Simulation summary

Formula	Space group	Case	Theory	Result
WTiO4	Cmmm	+4.5% shear strain between [010] and [100]	PBE	density of states within about 0.2 eV of the Fermi level 0.640 states/eV per atom; energy relative to the unstrained cell 3.200 meV/atom; shear stress 2.198 GPa
Ni₂CsSe₂	I4/mmm, #139	-	PBE	resistivity times mean free path, ρλ (mean over directions) 15.66 10⁻¹⁶ Ω m²; resistivity times mean free path, ρλ (in the basal plane) 11.12 10⁻¹⁶ Ω m²; resistivity times mean free path, ρλ (along c) 85.32 10⁻¹⁶ Ω m²
zirconium silicate (ZrSiO₄)	I4₁/amd, #141	+3% (100) biaxial strain, out-of-plane dimension fixed	PW91	hole mass (harmonic mean over directions) 2.507 m_e
CdSn₂CuO₄	P4mm, #99	under an applied pressure of 1 GPa	optB88-vdW	volume 16.2 Å³ per atom
Co₃Ni₂Cu₃Al₈	Pmm2, #25	under an applied pressure of 10 GPa	PBEsol	magnetic moment 0.04 μB per atom
SrPdGa₃	Cmcm, #63	uniaxial ε_[100] = +3%, ε⊥ = 0	r2SCAN	density of states within about 0.2 eV of the Fermi level 0.284 states/eV per atom; energy relative to the unstrained cell 5.970 meV/atom; uniaxial stress, positive in tension 3.112 GPa
WSe2	-	sheet, -1% biaxial strain in its plane	r2SCAN	ionization energy 5.29 eV
vanadium(III) oxychloride (VOCl)	-	two-dimensional crystal, +1% in-plane biaxial strain	vdW-DF-C09	density of states within about 0.2 eV of the Fermi level 0.798 states/eV per atom; spin polarisation near the Fermi level 99.99 %; largest spin moment on one atom 1.895 μB; energy relative to the unstrained cell 1.714 meV/atom; mean in-plane stress, positive in tension 1.495 N/m